At the HSE06 level, HgCd3S2Se2 (Cm) shows a mean atomic volume of 27.4 Å^3/atom.
According to PET-OMat-S (machine-learned potential), AgRh3Ni3Pt2 (Cm, #8) has a vt (polycrystal) of 2.348 km/s and a Debye temperature from elastic constants of 326.3 K.
At the MS-PBEl level, the TaAu2Cu (110) surface (P4mm, #99) (10.1 Å slab) (remark: doubtful: it includes the strain energy of another functional's geometry) shows a surface formation energy of 1.67 J/m2.
According to WC, B4As3P (P-43m, #215) has a hole effective mass (harmonic mean over directions) of 0.251 m0 and an alloy formation enthalpy from the F-43m parent compounds BP and BAs of 10.11 meV atom⁻¹.
At the PBEsol level, the FeIr2Pd (11-20) surface (R3m, #160) (6.7 Å slab) shows a surface formation energy of 2.77 J/m2.
According to PET-OMat-S (machine-learned potential), a neutral Ge-on-Sn antisite in SnGe10Si (P3m1) (48-atom cell, from the pure elements) has a formation energy E_f of -0.28 eV.
According to PBEsol, an arsenic-on-antimony substitution in Ba6PtSb2 (P31m, #157) (substitution level 1/6) has a density of states within about 0.4 eV of the Fermi energy of 0.925 states/eV per atom.
According to vdW-DF3-opt2, a neutral zinc-on-germanium antisite defect in CaZnGe (P63/mmc, #194) (calculated in a cell of 24 atoms) has a density of states within about 0.4 eV of the Fermi energy of 0.301 states/eV per atom.
At the r²SCAN+D3(BJ) level, InGaSb2Se2Te4 (Pm, #6) (remark: doubtful: the cell and its end members may not have kept one structure) shows an alloy formation enthalpy from the R3m parent compounds InSbSeTe2 and GaSbSeTe2 of 21.89 meV atom⁻¹.
At the r²SCAN level, the WRu2Al (110) surface (Fm-3m, #225) (6.4 Å slab) shows a density of states within about 0.2 eV of the Fermi energy of 0.503 states/eV per atom.
At the MACE-MPA-0 (machine-learned potential) level, rock-salt titanium carbide shows a K0 of 275 GPa. Experimentally, it has a bulk modulus of 242 GPa (NaCl structure, from elastic constants).
According to MACE-MPA-0+D3(BJ) (machine-learned potential), a molybdenum-on-copper substitution in stannite Cu2HgSnSe4 (substitution level 1/8) has a ΔE_sub of 1.79 eV.
At the r²SCAN+SOC level, BaAu3Si (I4mm, #107) (remark: doubtful: it includes the strain energy of another functional's geometry) shows an enthalpy of formation of -0.59 eV atom⁻¹.
According to r²SCAN, the LaRu2Sb2 (101) surface (I4/mmm, #139) (12.3 Å slab) has a surface formation energy of 1.26 J/m2.
At the PBEsol level, Mn3Si4 (I4/mmm, #139) shows a density of states within about 0.4 eV of the Fermi energy of 0.628 states/eV per atom, a spin polarisation near the Fermi level of -13.89 % and a highest spin magnetic moment among all atomic sites of 0.352 μ_B.
At the PBEsol level, a neutral vacant nitrogen site in Sc5CN4 (I4/m, #87) (30 atoms per supercell, pure elements as reference) shows a formation energy E_f of 1.97 eV.